DFT results

formula, space group, theory, density [g/cm3], signed distance to the hull of all other phases (positive above) [meV/atom], cohesion energy [eV atom⁻¹], Fermi-level density of states [per eV per atom]
rhombohedral indium sulfide In4S5, R-3m, r2SCAN+rVV10, 5.16, 69, 3.56, 0.21